Computed values

crystal & space group & functional & result \\
\hline
LaIr2SnSb & P4/nmm & DFT-r2SCAN & Sb-5p N(EF) per eV per Sb atom 0.19 \\
Sc3Zr & P63/mmc & DFT-r2SCAN & Sc-3d N(EF) per eV per Sc atom 0.92; Zr-4d N(EF) per eV per Zr atom 1.26 \\